HSE12 gives a neutral Ti vacancy in HfTiMoNi (P4mm) (32-atom cell) a N(E) within ~0.4 eV of EF of 0.512 states/eV per atom.
DFT (PBEsol) gives a neutral Pt interstitial in Hf2PtAl2 (P4/mbm) (40-atom cell) a N(E) within ~0.4 eV of EF of 0.352 states/eV per atom.
DFT-LDA predicts that monoclinic ScAg8Zn2 (C2/m, monoclinic) has a N(E) within ~0.4 eV of EF of 0.303 states/eV per atom.
DFT (PBEsol) predicts that a Re_Ta center in baddeleyite-type TaNO (1-in-8 replacement) (remark: doubtful: two programs disagree under PBEsol) has a max. atomic spin moment ms of 1.297 Bohr magnetons.
HISS gives hexagonal Ca3MnGa3Ge2(10-10) surface (P-62m, hexagonal) (6.0-Å-thick slab) a N(E) within ~0.2 eV of EF of 0.483 states/eV per atom, a spin polarization near the Fermi level of 17.09 % and a max. atomic spin moment ms of 4.528 Bohr magnetons.
DFT (PBEsol) predicts that a neutral Ge vacancy in Co2Al2Ge (P-3m1) (30-atom cell, from the pure elements) has a defect formation enthalpy ΔHf of 3.62 eV.
HSE06 hybrid DFT predicts that the (010) surface of Sr4SbBr5 (C2/m) (9.2 Å film) has a calculated minimum direct band gap of 1.692 eV.
r2SCAN meta-GGA predicts that tetragonal CrMn2Al(110) surface (P4/mmm, tetragonal) (8.0-Å-thick slab) (remark: doubtful) has a calculated band gap Eg of 0.00 eV.
HSE06+D3(BJ) gives a Cl_S center (site 2 of 6) in trigonal NbW3S6Te2 (P3m1, trigonal) (1-in-18 replacement) a N(E) within ~0.4 eV of EF of 0.129 states/eV per atom.
DFT (PBEsol) predicts that tetragonal Zr2TiPd4Sb4 (I-42m, tetragonal) has an atomic volume of 21.8 A^3/atom.
r2SCAN meta-GGA predicts that rhombohedral KIrS2 (R3m, rhombohedral) has a hole effective mass (harmonic mean over directions) of 0.997 m_0.
DFT (PBEsol) predicts that orthorhombic Pb3ZnSTe3 (Amm2, orthorhombic) has a Debye characteristic temperature from elastic data of 159.9 K.
r2SCAN meta-GGA gives Y3ScRu6Ni2 (R3m) an atomic volume of 16.7 A^3/atom.
HSE06 hybrid DFT predicts that the (11-20) surface of CsZnInCl6 (P312) (9.7 Å film) has a calculated band gap Eg of 4.92 eV.
HSE06 hybrid DFT predicts that monoclinic Sn4SbAs3S2Te8 (Cm, monoclinic) (remark: doubtful: it includes the strain energy of another functional's geometry) has a ΔH_mix relative to Sn2Sb2STe4 (P-3m1) and Sn2As2STe4 (P-3m1) of 1.235 meV atom⁻¹.
DFT (PBEsol) gives trigonal CdHgSSe(11-20) surface (P3m1, trigonal) (6.3-Å-thick slab) a specific surface energy of 0.27 J/m2.
DFT (PBEsol) predicts that the (110) surface of CsBeCl3 (C2/m) (20.9 Å film) has an electron affinity of 1.05 eV.
HSEsol gives tetragonal V2MoO6(001) surface (P42/mnm, tetragonal) (12.3-Å-thick slab) a work function of 4.15 eV.
HSEsol gives a freestanding sheet of Hf2TiS4Se2 an electron affinity of 5.22 eV.
SG4 gives a Ga_In center (site 3 of 5) in triclinic In5AlN5As (P1, triclinic) (1-in-10 replacement) a N(E) within ~0.4 eV of EF of 0.074 states/eV per atom.
BEEF-vdW gives rhombohedral Mg2Cd3S3Se2(11-20) surface (R3m, rhombohedral) (8.3-Å-thick slab) an ionization potential (IP) of 6.12 eV.
HSE06 hybrid DFT predicts that monoclinic Nb2Ni7 (C2/m, monoclinic) has a N(E) within ~0.2 eV of EF of 0.449 states/eV per atom.
HSE06 hybrid DFT predicts that an As_N center in tetragonal CuPN2 (I-42d, tetragonal) (1-in-20 replacement) has a lattice parameter a of 4.567 Å, a lattice constant c of 7.710 Å, an avg. dopant–NN distance (2 neighbors) of 2.154 Å and a volumetric strain based on volume per atom of 4.606 %.
r2SCAN meta-GGA predicts that a B_C center in trigonal Si11C (P3m1, trigonal) (1-in-4 replacement) has a N(E) within ~0.4 eV of EF of 0.077 states/eV per atom.